Computed values

[r2SCAN+rVV10] rhombohedral La2PoH4 in R-3m, neutral La self-interstitial (La_i), 49-atom supercell: net μ_spin per cell = 1 μ_B, largest atomic spin magnetic moment = 0.129 μ_B
[SCAN] Mg4SnSiO8 in P3m1, neutral Mg vacancy (site 2 of 2), 42-atom cell: net μ_spin per cell = 2 μ_B, largest atomic spin magnetic moment = 0.467 μ_B
[LDA] trigonal In7GaTe3Se5 in P3m1, neutral Te antisite on the In site (Te_In) (site 2 of 7), 48-atom supercell: net μ_spin per cell = 0.988 μ_B, largest atomic spin magnetic moment = 0.480 μ_B
[GAM] Cd3ZnS4 in Cc, neutral Zn vacancy, 32-atom cell (remark: doubtful: the moment doesn't fit the electron count, so bands are partly filled on this k-mesh): net μ_spin per cell = 1.843 μ_B, largest atomic spin magnetic moment = 0.252 μ_B
[r2SCAN] clinopyroxene MgGeO3, Mo dopant on a Mg site (Mo_Mg) (site 2 of 2), doped with 12.5% molybdenum (remark: doubtful: the moment doesn't fit the electron count, so bands are partly filled on this k-mesh): net μ_spin per cell = 2.963 μ_B, largest atomic spin magnetic moment = 1.944 μ_B
[PBEsol] wolframite-type MgMoO4, Zr dopant on a Mg site (Zr_Mg), 1 out of 4: net μ_spin per cell = 1.998 μ_B, largest atomic spin magnetic moment = 0.456 μ_B
[PBEsol] LiCrP2O7 in P21, neutral O vacancy (site 1 of 7), 44-atom cell: net μ_spin per cell = 12 μ_B, largest atomic spin magnetic moment = 2.556 μ_B
[r2SCAN] rhombohedral barium gold phosphide (Ba2AuP) in R-3m, neutral vacant P site (Va_P), 28-atom supercell (remark: doubtful: the moment doesn't fit the electron count, so bands are partly filled on this k-mesh): net μ_spin per cell = 1.25 μ_B, largest atomic spin magnetic moment = 0.022 μ_B
[r2SCAN] cubic MnAl intermetallic in Pm-3m, Zr dopant on a Mn site (Zr_Mn), 1 out of 16 (remark: doubtful): net μ_spin per cell = 50.12 μ_B
[TM] FrAuSe in Cmcm, Hg substituting for Au, 12.5% Hg: net μ_spin per cell = 1 μ_B, largest atomic spin magnetic moment = 0.197 μ_B
[MGGAC] triclinic H4MnPO5F in P-1, Fe dopant on a Mn site (Fe_Mn), 1 out of 4: net μ_spin per cell = 18.92 μ_B, largest atomic spin magnetic moment = 4.629 μ_B
[PBEsol] monoclinic MnFe3PdNi intermetallic in Pm, Co dopant on a Pd site (Co_Pd), 1 out of 6 (remark: doubtful: a reported test of magnetic order or of stability may not show what is said of it): net μ_spin per cell = 32.91 μ_B, largest atomic spin magnetic moment = 2.465 μ_B
[PBEsol] Ni in Fm-3m, Nb substituting for Ni, 1 in 27 (remark: doubtful): net μ_spin per cell = 12.44 μ_B
[r2SCAN] monoclinic Sr2CuP2O8 in C2/m, neutral vacant P site (Va_P), 26-atom supercell (remark: not the ground state): net μ_spin per cell = 3 μ_B, largest atomic spin magnetic moment = 0.918 μ_B
[PBEsol+U] tetragonal PbTiO3 in P4mm, Au substituting for Ti, 1 in 8: net μ_spin per cell = 0.904 μ_B, largest atomic spin magnetic moment = 0.425 μ_B
[r2SCAN] Li2ZnGeSe4 in Pc, Sb substituting for Se (site 3 of 4), 1 in 16: net μ_spin per cell = 1 μ_B, largest atomic spin magnetic moment = 0.337 μ_B
[OFR2] tetragonal barium titanium nickel phosphide (BaTiNiP2) in I-4m2, neutral Ni antisite on the Ti site (Ni_Ti), 25-atom supercell (remark: doubtful: the moment doesn't fit the electron count, so bands are partly filled on this k-mesh): net μ_spin per cell = 1.633 μ_B, largest atomic spin magnetic moment = 0.348 μ_B
[r2SCAN+rVV10] triclinic Rb6Ag3Cr3Se2Cl16 in P1, two solute atoms near each other: net μ_spin per cell = 9 μ_B, largest atomic spin magnetic moment = 2.892 μ_B, E_int of the pair (< 0 for attraction) = -1.300 eV
[r2SCAN+rVV10] hexagonal rubidium nickel bromide (RbNiBr3) in P63/mmc, neutral vacant Ni site (Va_Ni), 30-atom supercell (remark: not the ground state): net μ_spin per cell = 8 μ_B, largest atomic spin magnetic moment = 1.485 μ_B
[LDA+U+SOC] M-YTaO4 in C2/c, Mo dopant on a Ta site (Mo_Ta), doped with 25% molybdenum: net μ_spin per cell = 0.995 μ_B, largest atomic spin magnetic moment = 0.829 μ_B, magnitude of the largest atomic orbital magnetic moment = 0.047 μ_B
[HISS] In5Ga3P4As4 in Cm, Ru substituting for Ga (site 2 of 3), 1 in 6 (remark: doubtful): net μ_spin per cell = 0.500 μ_B, largest atomic spin magnetic moment = 0.460 μ_B
[PBEsol] InGaAl2P4 in R3m, neutral Ga vacancy, 32-atom cell (remark: doubtful: two programs disagree under PBEsol): net μ_spin per cell = 0.992 μ_B
[r2SCAN] orthorhombic calcium magnesium manganese selenide (CaMg2MnSe4) in Fmmm, neutral vacant Mg site (Va_Mg), 32-atom supercell: net μ_spin per cell = 2 μ_B, largest atomic spin magnetic moment = 4.411 μ_B
[PBEsol] stannite Cu2HgGeS4, Se dopant on a Cu site (Se_Cu), 1 out of 8 (remark: doubtful): net μ_spin per cell = 0.333 μ_B, largest atomic spin magnetic moment = 0.071 μ_B
[optB86b-vdW] rhombohedral magnesium indium hafnium oxide (MgIn2HfO6) in R3, neutral vacant In site (Va_In) (site 1 of 2), 40-atom supercell: net μ_spin per cell = 2.997 μ_B, largest atomic spin magnetic moment = 0.499 μ_B
[revTPSS] rhombohedral LaScB2O6 in R-3, Hf dopant on a Sc site (Hf_Sc), 1 out of 4: net μ_spin per cell = 1.001 μ_B, largest atomic spin magnetic moment = 0.203 μ_B
[r2SCAN] monoclinic Cu2InAlS2Se2 in C2, As dopant on a Se site (As_Se), 1 out of 10: net μ_spin per cell = 0.935 μ_B, largest atomic spin magnetic moment = 0.145 μ_B
[PBEsol] Ca2Sb2O7 in Fd-3m, neutral Sb vacancy, 44-atom cell: net μ_spin per cell = 5 μ_B, largest atomic spin magnetic moment = 0.446 μ_B
[SOGGA11] orthorhombic CaZrO3 in Pnma, Sr substituting for Zr, 1 in 8: net μ_spin per cell = 2 μ_B, largest atomic spin magnetic moment = 0.453 μ_B
[HISS] W2Mo3S6Se4 in Cm, neutral W vacancy (next to 3 S and 3 Se), 30-atom cell (remark: doubtful): net μ_spin per cell = 0.000 μ_B
[PBEsol] B-Nb2O5 in C2/c, Ca substituting for Nb, 1 in 8: net μ_spin per cell = 3 μ_B, largest atomic spin magnetic moment = 0.736 μ_B
[PBEsol] trigonal RbLiTeCl6 in P312, neutral Cl self-interstitial (Cl_i), 27-atom supercell: net μ_spin per cell = 1 μ_B, largest atomic spin magnetic moment = 0.547 μ_B